Simulation summary

When the (110) face of SrSnS$_{2}$ (space group P2$_{1}$/m) (8.8 Å film) is calculated with PBEsol, the mean distance to the closest neighbouring atom is 2.757 angstrom, the film thickness (nucleus to nucleus) is 5.875 angstrom and the shortest interatomic distance is 2.548 angstrom.

When the (101) surface of VMn5Ga4 (space group P4/mmm) (11.1 Å film) is calculated with PBEsol (remark: doubtful), the mean distance to the closest neighbouring atom is 2.485 angstrom, the film thickness (nucleus to nucleus) is 11.43 angstrom and the shortest interatomic distance is 2.336 angstrom.

When a 2D form of ordered W$_{0.5}$Mo$_{0.5}$STe (space group P2/m) (3 layers) is calculated with HSE06+D3, the mean distance to the closest neighbouring atom is 2.495 angstrom, the vertical distance between the top and bottom atoms is 16.75 angstrom and the mean interlayer d-spacing is 6.697 angstrom.

We ran r²SCAN on the (11$\bar{2}$0) face of Sc$_{3}$Zr (space group P$\bar{6}$m2) (6.5 Å film) and found that its mean distance to the closest neighbouring atom is 3.065 angstrom, its film thickness (nucleus to nucleus) is 4.918 angstrom and its shortest interatomic distance is 3.009 angstrom.

We ran r²SCAN on the (110) surface of Ca3Zn2Ga (space group P4/mmm) (10.2 Å film) and found that its mean distance to the closest neighbouring atom is 3.030 angstrom, its film thickness (nucleus to nucleus) is 8.044 angstrom and its shortest interatomic distance is 2.991 angstrom.

We ran PBEsol on a (10$\bar{1}$1) thin film of La$_{3}$Y$_{2}$ (about 9 Å thick ({733} on the underlying cubic axes), with Lu for the outermost Y) and found that its mean distance to the closest neighbouring atom is 3.418 angstrom, its vertical distance between the top and bottom atoms is 8.124 angstrom and its distance from a substituted site to the nearest host atom in the film is 3.317 angstrom.

We ran r²SCAN on the (11$\bar{2}$0) face of CoWP$_{2}$ (space group P6$_{3}$/mmc) (6.5 Å film) and found that its mean distance to the closest neighbouring atom is 2.221 angstrom, its film thickness (nucleus to nucleus) is 5.515 angstrom and its shortest interatomic distance is 2.112 angstrom.

When a (11$\bar{2}$0) thin film of ordered ZrZnGa$_{0.5}$Al$_{0.5}$ (about 8 Å thick, with In for the outermost Al) is calculated with PBEsol, the mean distance to the closest neighbouring atom is 2.634 angstrom, the vertical distance between the top and bottom atoms is 7.192 angstrom and the distance from a substituted site to the nearest host atom in the film is 2.670 angstrom.

We ran r²SCAN on the (10$\bar{1}$0) face of Ba$_{2}$MgAu$_{6}$Al (space group R$\bar{3}$m) (7.9 Å film) and found that its mean distance to the closest neighbouring atom is 2.730 angstrom, its film thickness (nucleus to nucleus) is 7.208 angstrom and its shortest interatomic distance is 2.504 angstrom.

We ran r²SCAN on the (010) surface of WPt2 (space group Immm) (7.9 Å film) and found that its mean distance to the closest neighbouring atom is 2.696 angstrom, its film thickness (nucleus to nucleus) is 5.899 angstrom and its shortest interatomic distance is 2.679 angstrom.

When a (110) film of K2NaZnF6 (about 9 Å thick, with Cl for the outermost F) is calculated with PBEsol, the mean distance to the closest neighbouring atom is 2.175 angstrom, the vertical distance between the top and bottom atoms is 10.16 angstrom and the distance from a substituted site to the nearest host atom in the film is 2.773 angstrom.

We ran PBEsol on the (001) face of BaCdS$_{2}$ (space group Pnma) (13.8 Å film) and found that its mean distance to the closest neighbouring atom is 2.631 angstrom, its film thickness (nucleus to nucleus) is 13.00 angstrom and its shortest interatomic distance is 2.445 angstrom.

When the (001) face of La$_{2}$GaTe (space group Cmcm) (8.7 Å film) is calculated with r²SCAN, the mean distance to the closest neighbouring atom is 3.033 angstrom, the film thickness (nucleus to nucleus) is 7.205 angstrom and the shortest interatomic distance is 2.576 angstrom.

When the (110) face of NiZnAl$_{4}$ (space group I4$_{1}$/amd) (10.2 Å film) is calculated with r²SCAN, the mean distance to the closest neighbouring atom is 2.428 angstrom, the film thickness (nucleus to nucleus) is 8.516 angstrom and the shortest interatomic distance is 2.372 angstrom.

When the (11$\bar{2}$0) face of Zr$_{2}$B (space group R3m) (6.3 Å film) is calculated with r²SCAN, the mean distance to the closest neighbouring atom is 2.385 angstrom, the film thickness (nucleus to nucleus) is 4.958 angstrom and the shortest interatomic distance is 1.792 angstrom.

When the (110) face of Ni$_{3}$Ga$_{2}$Al (space group P4/mmm) (8.1 Å film) is calculated with r²SCAN, the mean distance to the closest neighbouring atom is 2.432 angstrom, the film thickness (nucleus to nucleus) is 6.449 angstrom and the shortest interatomic distance is 2.379 angstrom.

When the (11$\bar{2}$0) face of BaIr (space group R$\bar{3}$m) (6.5 Å film) is calculated with PBEsol, the mean distance to the closest neighbouring atom is 2.792 angstrom, the film thickness (nucleus to nucleus) is 4.696 angstrom and the shortest interatomic distance is 2.358 angstrom.

When the (010) face of SrCa$_{2}$Te$_{3}$ (space group Immm) (9.6 Å film) is calculated with HSE06, the mean distance to the closest neighbouring atom is 3.181 angstrom, the film thickness (nucleus to nucleus) is 6.705 angstrom and the shortest interatomic distance is 3.109 angstrom.

When the (11$\bar{2}$0) face of SmTlS$_{2}$ (space group R$\bar{3}$m) (4.1 Å film) is calculated with PBEsol, the mean distance to the closest neighbouring atom is 2.702 angstrom, the film thickness (nucleus to nucleus) is 2.037 angstrom and the shortest interatomic distance is 2.640 angstrom.

We ran r²SCAN on the (100) surface of AlB2N2P (space group I-4m2) (5.9 Å film) (remark: doubtful: the cells may differ in a second way, such as a distortion that only some of them made, so their differences needn't come from the stated change) and found that its mean distance to the closest neighbouring atom is 1.625 angstrom, its film thickness (nucleus to nucleus) is 6.853 angstrom and its shortest interatomic distance is 1.378 angstrom.

We ran HSE06 on the (10-11) surface of SrTiO3 (space group R-3) (13.3 Å film) and found that its mean distance to the closest neighbouring atom is 1.963 angstrom, its film thickness (nucleus to nucleus) is 12.99 angstrom and its shortest interatomic distance is 1.739 angstrom.

We ran PBEsol on the (010) face of In$_{2}$TiF$_{6}$ (space group C2/m) (15.0 Å film) and found that its mean distance to the closest neighbouring atom is 1.998 angstrom, its film thickness (nucleus to nucleus) is 13.74 angstrom and its shortest interatomic distance is 1.802 angstrom.

When a 2D form of YInSe$_{3}$ (space group P3m1) (2 layers) is calculated with r2SCAN+D3(BJ), the mean distance to the closest neighbouring atom is 2.636 angstrom, the vertical distance between the top and bottom atoms is 16.58 angstrom and the mean interlayer d-spacing is 9.832 angstrom.

When the (110) face of PdAuIn$_{2}$ (space group Fm$\bar{3}$m) (11.7 Å film) is calculated with r²SCAN, the mean distance to the closest neighbouring atom is 2.818 angstrom, the film thickness (nucleus to nucleus) is 10.00 angstrom and the shortest interatomic distance is 2.735 angstrom.

We ran r²SCAN on the (100) face of LaRh$_{2}$SbAs (space group P4/nmm) (8.8 Å film) and found that its mean distance to the closest neighbouring atom is 2.616 angstrom, its film thickness (nucleus to nucleus) is 7.087 angstrom and its shortest interatomic distance is 2.377 angstrom.

When the (11$\bar{2}$0) face of Mn$_{2}$IrN (space group P$\bar{6}$m2) (4.0 Å film) is calculated with r²SCAN (remark: doubtful: the cells may be in different spin or electronic states, so their differences needn't come from the stated change), the mean distance to the closest neighbouring atom is 2.087 angstrom, the film thickness (nucleus to nucleus) is 2.793 angstrom and the shortest interatomic distance is 1.910 angstrom.

When the (110) face of MgTaIrZn (space group F$\bar{4}$3m) (17.7 Å film) is calculated with r²SCAN, the mean distance to the closest neighbouring atom is 2.664 angstrom, the film thickness (nucleus to nucleus) is 16.21 angstrom and the shortest interatomic distance is 2.557 angstrom.

We ran r²SCAN on the (100) surface of GeSiC2 (space group Ama2) (10.6 Å film) and found that its mean distance to the closest neighbouring atom is 1.711 angstrom, its film thickness (nucleus to nucleus) is 10.38 angstrom and its shortest interatomic distance is 1.272 angstrom.

We ran r²SCAN on the (110) face of Mg$_{4}$Pt$_{5}$Al (space group P4/mmm) (8.3 Å film) and found that its mean distance to the closest neighbouring atom is 2.646 angstrom, its film thickness (nucleus to nucleus) is 6.714 angstrom and its shortest interatomic distance is 2.490 angstrom.

We ran r²SCAN on the (11$\bar{2}$0) face of SrZrPI (space group R3m) (6.0 Å film) and found that its mean distance to the closest neighbouring atom is 2.777 angstrom, its film thickness (nucleus to nucleus) is 4.532 angstrom and its shortest interatomic distance is 2.512 angstrom.

When the (11$\bar{2}$0) face of La$_{2}$PtSe (space group P6$_{3}$/mmc) (10.3 Å film) is calculated with r²SCAN, the mean distance to the closest neighbouring atom is 2.894 angstrom, the film thickness (nucleus to nucleus) is 8.333 angstrom and the shortest interatomic distance is 2.822 angstrom.

When the (100) face of ZrCuSiP (space group P4/nmm) (7.1 Å film) is calculated with r²SCAN, the mean distance to the closest neighbouring atom is 2.418 angstrom, the film thickness (nucleus to nucleus) is 5.635 angstrom and the shortest interatomic distance is 2.253 angstrom.